(110) face of rutile TiO2 without adsorbates, reaction Ti(CH3COO)4* + 4 H* (on O) → Ti vacancy holding 4 H + Ti(CH3COO)4(g) at a top Ti atom (originally bonded to 5 O), cell area 1.15 nm² | HSE06-D3(BJ)//r2SCAN+rVV10 (remark: not checked against measurements; a state may be metastable; crowded by its periodic images; sensitive to the slab's thickness) | E_des(etch product): 3.53 eV
α-AlF3(01-12) with one added AlF3 unit, reaction Al(acac)3* → Al(acac)3(g) at the added Al atom (originally bonded to 5 F), 1.92 nm² cell | HSE06-D3(BJ)//r2SCAN+rVV10 (remark: not checked against measurements; a state may be metastable; crowded by its periodic images) | E_des(etch product): 3.49 eV
(010) facet of YF3, reaction Y(hfac)3* → Y vacancy + Y(hfac)3(g) at a top Y atom (originally bonded to 8 F), cell area 1.66 nm² | r2SCAN+rVV10 (remark: not checked against measurements; a state may be metastable; crowded by its periodic images) | E_des(etch product): 3.86 eV
LaCl3(10-10), reaction La(acac)3* → La vacancy + La(acac)3(g) at a top La atom (originally bonded to 8 Cl), 1.96 nm² cell | ωB97M-V//r2SCAN+rVV10 (remark: not checked against measurements) | E_des(etch product): 4.89 eV
(110) facet of ZnF2, reaction ZnH2* → Zn vacancy + ZnH2(g) at a top Zn atom (originally bonded to 5 F), cell area 1.65 nm² | rev-vdW-DF2//r2SCAN+rVV10 (remark: not checked against measurements; a state may be metastable) | E_des(etch product): 1.68 eV
(10-14) facet of CoCl2, reaction Co(NMe2)* + Cl* → Co vacancy + CoCl(NMe2)(g) at a top Co atom (originally bonded to 5 Cl), cell area 1.49 nm² | r2SCAN+rVV10 (remark: not checked against measurements) | E_des(etch product): 3.07 eV
InF3(01-12), reaction In(acac)2* + F* → In vacancy + InF(acac)2(g) at a top In atom (originally bonded to 6 F), 1.17 nm² cell | r2SCAN+rVV10 (remark: not checked against measurements; a state may be metastable; crowded by its periodic images) | E_des(etch product): 4.06 eV
beta-PbF2 (111), reaction Pb(hfac)* + F* → Pb vacancy + PbF(hfac)(g) at a top Pb atom (originally bonded to 7 F), cell area 1.35 nm² | RPBE//r2SCAN+rVV10 (remark: not checked against measurements; the vacancy's form may be peculiar to r2SCAN+rVV10) | E_des(etch product): 1.31 eV
(100) surface of β-ZrF4 with one ZrF4 unit added, reaction Zr(OCH3)* + 3 F* → ZrF3(OCH3)(g) at the added Zr atom (originally bonded to 6 F), cell area 1.54 nm² | rev-vdW-DF2//r2SCAN+rVV10 (remark: not checked against measurements; a state may be metastable) | E_des(etch product): 1.64 eV
fluorine-terminated bixbyite-type In2O3(111) with a F surface density of 3.4 nm⁻², reaction In(C2H5)2* + F* → In vacancy + InF(C2H5)2(g) at a top In atom (originally bonded to 3 O and 3 F), cell area 1.78 nm² | RPBE//r2SCAN+rVV10 (remark: not checked against measurements; a state may be metastable) | E_des(etch product): 0.99 eV
ScF3(100) at its fivefold site, reaction Sc(PMe3)2* + 3 F* → Sc vacancy + ScF3(PMe3)2(g) at a top Sc atom (originally bonded to 5 F), 1.62 nm² cell | rev-vdW-DF2//r2SCAN+rVV10 (remark: not checked against measurements; a state may be metastable; includes a rearrangement of the surface; the vacancy's form may be peculiar to r2SCAN+rVV10) | E_des(etch product): 3.56 eV
(111) facet of CaF2, reaction Ca(hfac)2* → Ca vacancy + Ca(hfac)2(g) at a top Ca atom (originally bonded to 7 F), cell area 1.52 nm² | HSE06-D3(BJ)//r2SCAN+rVV10 (remark: not checked against measurements) | E_des(etch product): 4.66 eV
m-HfO2(-111), clean surface, reaction Hf(acac)4* + 4 H* (on O) → Hf vacancy holding 4 H + Hf(acac)4(g) at a top Hf atom (originally bonded to 6 O), cell area 1.31 nm² | ωB97M-V//r2SCAN+rVV10 (remark: not checked against measurements; a state may be metastable; crowded by its periodic images) | E_des(etch product): 3.97 eV
fluorinated monoclinic ZrO2(-111) surface at a F coverage of 18.0 nm⁻², reaction Zr(Me2amd)* + 3 F* → Zr vacancy + ZrF3(Me2amd)(g) (Me2amd = N,N'-dimethylacetamidinate) at a top Zr atom (originally bonded to already come out onto the surface, 6.4 Å from its site, and has 6 F), restructured surface, 1.33 nm² supercell | r2SCAN+rVV10 (remark: not checked against measurements; includes a rearrangement of the surface; the surface has many rebuilt forms, and lower ones may exist; the surface is metastable, as it has a lower form) | E_des(etch product): 3.03 eV
chlorine-terminated m-HfO2(-111) with a Cl surface density of 9.2 nm⁻², reaction Hf(SCH3)* + 3 Cl* → Hf vacancy + HfCl3(SCH3)(g) at a top Hf atom (originally bonded to 4 O and 3 Cl), cell area 1.31 nm² | rev-vdW-DF2//r2SCAN+rVV10 (remark: not checked against measurements; includes the strain of a crowded layer; may include a rearrangement of the surface) | E_des(etch product): 1.66 eV
(100) surface of HfF4 with one extra HfF4 unit, reaction Hf(NH3)2* + 4 F* → HfF4(NH3)2(g) at the added Hf atom (originally bonded to 6 F), cell area 1.52 nm² | r2SCAN+rVV10 (remark: not checked against measurements) | E_des(etch product): 3.44 eV
CuCl2(001), reaction Cu(CH3CN)* + 2 Cl* → Cu vacancy + CuCl2(CH3CN)(g) at a top Cu atom (originally bonded to 4 Cl), 1.67 nm² cell | rev-vdW-DF2//r2SCAN+rVV10 (remark: not checked against measurements; a lower magnetic state may exist; a state may be metastable; another spin state is close in energy; includes a change of distant moments; its electronic state is in doubt) | E_des(etch product): 2.36 eV
(100) surface of HfF4 with one extra HfF4 unit, reaction HfBr* + 3 F* → HfF3Br(g) at the added Hf atom (originally bonded to 6 F), cell area 1.52 nm² | RPBE//r2SCAN+rVV10 (remark: not checked against measurements) | E_des(etch product): -0.28 eV
(110) facet of NiF2, reaction Ni(CH3)* + F* → Ni vacancy + NiF(CH3)(g) at a top Ni atom (originally bonded to 5 F), cell area 1.20 nm² | r2SCAN+rVV10 (remark: not checked against measurements) | E_des(etch product): 4.61 eV
Ni(111) with an adatom, reaction Ni(hfac)2* → Ni(hfac)2(g) at the added Ni atom (originally bonded to 3 Ni), 1.30 nm² cell | r2SCAN+rVV10 (remark: not checked against measurements; a structure isn't fully relaxed; another spin state is close in energy; crowded by its periodic images) | E_des(etch product): 4.05 eV
LaF3(0001), reaction La(hfac)2* + F* → La vacancy + LaF(hfac)2(g) at a top La atom (originally bonded to 9 F), 1.33 nm² cell | ωB97M-V//r2SCAN+rVV10 (remark: not checked against measurements; a state may be metastable) | E_des(etch product): 6.30 eV
adsorbate-free wurtzite ZnO(10-10), reaction ZnCl2(N2H4)2* + 2 H* (on O) → Zn vacancy holding 2 H + ZnCl2(N2H4)2(g) at a top Zn atom (originally bonded to 3 O), cell area 1.34 nm² | RPBE//r2SCAN+rVV10 (remark: not checked against measurements; a state may be metastable; the last uptake includes an O atom's return to its site) | E_des(etch product): 1.48 eV
CuCl(110), reaction Cu(NH2)* → Cu vacancy + Cu(NH2)(g) at a top Cu atom (originally bonded to 3 Cl), 1.60 nm² cell | ωB97M-V//r2SCAN+rVV10 (remark: not checked against measurements; the whole slab distorted, so it may not be the real surface) | E_des(etch product): 3.64 eV
F-terminated β-Ga2O3(010) (11.6 F/nm²), reaction Ga(SCH3)2* + F* → Ga vacancy + GaF(SCH3)2(g) at a top Ga atom (originally bonded to 3 F and 2 O), cell area 1.37 nm² | HSE06-D3(BJ)//r2SCAN+rVV10 (remark: not checked against measurements; a state may be metastable; the surface is metastable, as it has a lower form) | E_des(etch product): 5.21 eV